Simulation summary

| Compound | Symmetry | System | Method | Remark | Result |
|---|---|---|---|---|---|
| aluminum antimonide (AlSb) | F-43m | shear displacement of 1/6[11-2] across the (111) slip plane, glide-set plane, p-type with a carrier density of 10×10²⁰ cm^-3 | r2SCAN | not checked against measurements | unstable stacking fault energy (relaxed only along the normal) 845 mJ/m²; fraction of the slip at the energy's maximum (relaxed only along the normal) 0.5; greatest restoring stress (relaxed only along the normal) 10.86 GPa; fault energy after the whole slip (relaxed only along the normal) 23.9 mJ/m² |
| indium antimonide (InSb) | F-43m | shear displacement of 1/2[110] across the (001) slip plane, interlayer distance across the slip plane: 1.64 Å | LDA on r²SCAN geometries | not checked against measurements | unstable stacking fault energy (relaxed only along the normal) 1049 mJ/m² |
| MgO | Fm-3m | slip by 1/2[1-10] on (110), under 2% compressive biaxial strain in the plane | PBEsol on r²SCAN geometries | not checked against measurements | unstable stacking fault energy (relaxed only along the normal) 1198 mJ/m² |
| boron arsenide (BAs) | F-43m | shear displacement of 1/2[1-10] across the (111) slip plane, shuffle set, free-hole concentration of 2×10²⁰ cm⁻³ | PBEsol on r²SCAN geometries | not checked against measurements | unstable stacking fault energy (also relaxed sideways) 2716 mJ/m² |
| zinc sulfide (ZnS) | P63mc | shear displacement of 1/3[-12-10] across the (10-10) slip plane, interlayer distance across the slip plane: 2.20 Å | r2SCAN | not checked against measurements | unstable stacking fault energy (also relaxed sideways) 799 mJ/m²; fraction of the slip at the energy's maximum (also relaxed sideways) 0.5 |
| SiC | P63mc | slip by 1/3[-1100] on (0001), 4H polytype, in the glide set, under 2% compressive biaxial strain in the plane | r2SCAN | not checked against measurements | unstable stacking fault energy (relaxed only along the normal) 3464 mJ/m²; fraction of the slip at the energy's maximum (relaxed only along the normal) 0.5; greatest restoring stress (relaxed only along the normal) 63.17 GPa; fault energy after the whole slip (relaxed only along the normal) 17.6 mJ/m² |
| indium phosphide (InP) | F-43m | shear displacement of 1/2[1-10] across the (111) slip plane, shuffle set, n = 10×10²⁰ cm⁻³ | LDA on r²SCAN geometries | not checked against measurements | unstable stacking fault energy (relaxed only along the normal) 696 mJ/m² |
| cobalt disilicide (CoSi2) | Fm-3m | shear displacement of 1/2[1-10] across the (111) slip plane, glide between the more closely spaced pair of atomic layers, 0.77 Å apart | r2SCAN | not checked against measurements; this method probably overstates the magnetism | unstable stacking fault energy (relaxed only along the normal) 3176 mJ/m²; fraction of the slip at the energy's maximum (relaxed only along the normal) 0.5; greatest restoring stress (relaxed only along the normal) 36.76 GPa |
| nickel monosilicide (NiSi) | Pnma | slip on (010) with slip vector [100], slip between adjacent atomic layers 1.67 Å apart, cell setting with b < a < c | r2SCAN | not checked against measurements | unstable stacking fault energy (relaxed only along the normal) 1830 mJ/m²; fraction of the slip at the energy's maximum (relaxed only along the normal) 0.73; greatest restoring stress (relaxed only along the normal) 21.68 GPa |
| titanium carbide (TiC) | Fm-3m | shear displacement of 1/2[1-10] across the (110) slip plane, ε∥ = −2% (biaxial, in-plane, tension positive) | RPBE on r²SCAN geometries | not checked against measurements | unstable stacking fault energy (relaxed only along the normal) 2360 mJ/m² |
| gallium phosphide (GaP) | F-43m | shear displacement of 1/2[1-10] across the (111) slip plane, on the shuffle plane, 3% out-of-plane stretch, constant-stress work term included | LDA on r²SCAN geometries | not checked against measurements | unstable stacking fault energy (also relaxed sideways) 1336 mJ/m² |
| cadmium selenide (CdSe) | F-43m | shear displacement of 1/2[1-10] across the (111) slip plane, slip between the widely spaced atomic planes (shuffle) | LDA on r²SCAN geometries | not checked against measurements | unstable stacking fault energy (relaxed only along the normal) 491 mJ/m² |